DFT (PBE) gives ordered Sc₀.₅In₀.₅N in R3̄m a hole effective mass (harmonic mean over directions) of 0.422 m0, a polycrystalline shear modulus in the Voigt-Reuss-Hill approximation of 110.9 GPa, a modulus of elasticity (Hill average) of 275.7 GPa, an elastic modulus C11 of 354.1 GPa and an elastic modulus C12 of 102.4 GPa.
DFT (PBEsol) predicts that RuWO₅ in Amm2 (+2.25% biaxial strain in the (010) plane, other dimensions held) has a D(E) averaged from about 0.2 eV below to about 0.2 eV above EF of 0.291 states/eV per atom, an E_strain of 21.30 meV/atom and an average in-plane stress (σxx + σyy)/2 (tensile > 0) of 11.68 GPa.
WC predicts that SrCu₂Al₂O₆ in I4/mcm has a volume of 13.5 Å^3/atom.
DFT (PBE) predicts that rock-salt tin antimonide in Fm3̄m (+1% uniaxial strain along [111]) has a lattice parameter a of 6.186 angstrom, a theoretical density of 6.749 g/cm^3, an average nearest-neighbor distance ⟨dNN⟩ of 3.093 angstrom, a shortest Sn nearest-neighbour distance of 3.093 angstrom and a maximum distance from Sn to its first-shell neighbors of 3.093 angstrom. In experiments on unstrained SnSb (B1, Fm-3m), the density is 6.94 g/cm³. In experiments on unstrained SnSb (cubic B1, Fm-3m), a = 6.142 Å.
WC predicts that TaOsAgZn in P4mm (at 8 GPa) has a theoretical band gap Eg of 0.00 eV.
HSE06@PBE gives ordered Ge₁.₅Si₁.₅N₄ in Pm (-2.4% biaxial strain in the (100) plane) a theoretical band gap Eg of 4.65 eV.
DFT (PBEsol) gives RbAuO₂ in Cmcm (+2.4% biaxial strain in the (001) plane) an E_strain of 3.906 meV/atom and an average in-plane stress (σxx + σyy)/2 (tensile > 0) of 1.246 GPa.
SCAN gives La₂MnAlO₆ in P4/mmm (at 16 GPa) (remark: doubtful) a spin polarization ratio near the Fermi energy of -47.04 %.
DFT (PBEsol) predicts that a two-dimensional (2D) nanosheet of Zr₂WVSe₈ has a theoretical band gap Eg of 0.00 eV.
MACE-MPA-0 (machine-learned potential) gives SrCaZr₂O₆ in Fm3̄m a polycrystalline shear modulus in the Voigt-Reuss-Hill approximation of 84.49 GPa, a modulus of elasticity (Hill average) of 215.4 GPa, an elastic modulus C11 of 322.2 GPa, an elastic modulus C12 of 77.73 GPa, an elastic modulus C44 of 65.73 GPa and a ν (Hill average) of 0.275.
DFT (PBE) predicts that fct iron platinum (+1.6% biaxial strain in the (001) plane, other dimensions held) has a wavenumber of the lowest-lying optical phonon at the Brillouin zone centre (negative if imaginary) of 146.7 cm-1.
SevenNet-l3i5 (machine-learned potential) predicts that ordered Hf₀.₅Ti₀.₅C in Pmmn (+2.25% biaxial strain in the (010) plane, other dimensions held) has an E_strain of 20.89 meV/atom and an average in-plane stress (σxx + σyy)/2 (tensile > 0) of 12.25 GPa.